[PBEsol] ordered Zr₀.₂₅Ti₀.₇₅Si₂ [Amm2], neutral silicon vacancy (VSi) (next to 4 Si and 4 Ti), 36-atom cell, μi = μi(pure element): E_form = 1.54 eV
[PBEsol] Ni₆CoFe₇ [P4/mmm], copper substituting for nickel (CuNi) (site 2 of 3), 8.33% Cu doping (remark: doubtful: differences from other cells or methods may come from unequal k-meshes, smearings or other settings): spin polarization P close to the Fermi level = -26.38 %, total spin magnetic moment of the cell = 45.33 μ_B, largest on-site spin moment = 2.558 μ_B
[MACE-MPA-0 (machine-learned potential)] bcc Fe [Im3̄m], substitutional niobium impurity (NbFe), on 1 of 32 sublattice sites: substitution energy E_sub = -0.07 eV
[PBEsol] Pb₂Zn₃SiCl₁₈, 2D form: directionally averaged hole effective mass (harmonic mean) = 3.357 m_0
[PBE0@PBE] rock-salt SrSe [Fm-3m], (110) surface, 6.6 Å film: ionization energy = 4.76 eV
[PBEsol] Al₂Zr₄CN [P3̄m1]: DOS near EF (about ±0.4 eV) = 0.379 states/eV per atom
[PBE] NiAs-type SnIr: DOS near EF (about ±0.2 eV) = 0.385 states/eV per atom, Fermi velocity averaged over the Fermi surface = 7.896 10⁵ m/s
[r2SCAN+rVV10] WSeTe [R3m]: calculated lowest direct bandgap = 1.555 eV
[PET-MAD-S 1.6 (machine-learned potential)] ordered GaP₀.₂As₀.₈ [R3m] (remark: without LO-TO splitting): highest Γ-point phonon frequency = 356 1/cm
[PBE+D3(BJ)] HfS₃ [P2₁/m], 2D form, thickness 1 layer: energy of cleavage = 0.41 J m⁻²
[PBE+D3(BJ)] Ga4Te3Se [P-3m1], Sb substituting for Te (site 3 of 3), 1 in 18 (remark: doubtful): substitution energy E_sub = 1.01 eV
[PBE+D3(BJ)] Sn₃S₄Se₂ [P3̄m1], iodine substituting for selenium (ISe), 25% I doping (remark: doubtful): total spin magnetic moment of the cell = 0.278 μ_B, largest on-site spin moment = 0.066 μ_B
[PET-OMat-S+D3(BJ) (machine-learned potential)] ordered W₀.₅Mo₀.₅Se₂ [Pmma]: average volume per atom = 19.9 Å³ per atom
[LDA] (100) Nb₃CN₂ surface [C2/m], film thickness 14.1 Å: calculated electronic band gap = 0.00 eV
[HSE06@PBE] RbBSe3 [P21/c], (001) surface, 5.9 Å film: calculated lowest direct bandgap = 2.599 eV
[PBE+D3(BJ)] LaYC2I2 [Cm], sheet, 2 layers: mean nearest-neighbour (NN) spacing = 2.302 Å, vertical distance between the top and bottom atoms = 17.74 Å, avg. interlayer spacing = 10.56 Å